Calculated properties

| compound | system | theory | remark | standard free energy change ΔG° at 25 °C [kJ mol⁻¹] |
|---|---|---|---|---|
| aqueous conversion of [Zr(P2O7)(H2O)6] (square antiprismatic, singlet, ligand bound by 2 phosphoryl O) to [Zr(HP2O7)(OH)(H2O)4] (pentagonal bipyramidal, singlet, ligand bound by 2 phosphoryl O, protonated at phosphoryl O) | balanced by liquid water; ligand, in any protonation state: pyrophosphate | PBE0-D3(BJ)/SMD//B3LYP-D4 with no outer waters | not checked against measurements | -21.0 |
| aqueous conversion of [Sc(C2HO4)(H2O)5]²⁺ (distorted pentagonal bipyramidal, singlet, ligand bound by 2 carboxyl O, protonated at carboxyl O) to [Sc(C2HO4)(H2O)6]²⁺ (square antiprismatic, singlet, ligand bound by 2 carboxyl O, protonated at carboxyl O) | balanced by liquid water; ligand, in any protonation state: oxalate | LC-ωPBE-D3(BJ)/SMD//B3LYP-D4 with no outer waters | not checked against measurements | 16.4 |
| aqueous conversion of [Ce(C6H4O2)2(OH)(H2O)]²⁻ (roughly trigonal prismatic, doublet, ligand bound by 4 phenolic O) to [Ce(C6H4O2)2(OH)]²⁻ (square pyramidal, doublet, ligand bound by 4 phenolic O) | balanced by liquid water; ligand, in any protonation state: catecholate | LC-ωPBE-D3(BJ)/SMD//B3LYP-D4 with no outer waters | not checked against measurements | -3.8 |
| aqueous conversion of [MoO2(C3H2O4)(C3H3O4)(H2O)]⁻ (distorted octahedral, singlet, ligand bound by 3 carboxyl O, protonated at carboxyl O) to [MoO2(C3H3O4)2(OH)]⁻ (octahedral, singlet, ligand bound by 3 carboxyl O, protonated at carboxyl O ×2) | balanced by liquid water; ligand, in any protonation state: malonate | ωB97M-V/SMD//B3LYP-D4 with no outer waters | not checked against measurements | -1.3 |
| aqueous conversion of [Ta(C5H8NO4)(OH)4(H2O)] (octahedral, singlet, ligand bound by 1 carboxyl O, protonated at amine N) to [Ta(C5H8NO4)(OH)4] (octahedral, singlet, ligand bound by 2 carboxyl O, protonated at amine N) | balanced by liquid water; ligand, in any protonation state: L-glutamate | ωB97M-V/SMD//B3LYP-D4 with no outer waters | not checked against measurements | -19.6 |
| the aqueous conversion of [La(C2H5O7P2)(H2O)5] (distorted dodecahedral, singlet, ligand bound by 3 phosphoryl O, protonated at alcohol O and phosphoryl O) to [La(C2H5O7P2)(H2O)6] (dodecahedral, singlet, ligand bound by 2 phosphoryl O, protonated at alcohol O and phosphoryl O) | balanced by liquid water; ligand, in any protonation state: 1-hydroxyethane-1,1-diphosphonate | PBE0-D3(BJ)/SMD//B3LYP-D4 with no outer waters | not checked against measurements | 10.2 |
| aqueous conversion of [Zr(C9H6NO)(OH)(H2O)4]²⁺ (distorted pentagonal bipyramidal, singlet, ligand bound by 1 phenolic O and 1 ring N) to [Zr(C9H7NO)(OH)2(H2O)5]²⁺ (dodecahedral, singlet, ligand bound by 1 phenolic O, protonated at ring N) | balanced by liquid water; ligand, in any protonation state: 8-hydroxyquinolinate | PBE0-D3(BJ)/SMD//B3LYP-D4 with no outer waters | not checked against measurements | 23.2 |
| aqueous conversion of [Bi(C2H4NO2)2(H2O)3]⁺ (roughly pentagonal bipyramidal, singlet, ligand bound by 2 amine N and 2 carboxyl O) to [Bi(C2H4NO2)(C2H5NO2)(OH)(H2O)3]⁺ (pentagonal bipyramidal, singlet, ligand bound by 1 amine N and 2 carboxyl O, protonated at amine N) | balanced by liquid water; ligand, in any protonation state: glycinate | r2SCAN-D4/SMD//B3LYP-D4 with no outer waters | not checked against measurements | 6.6 |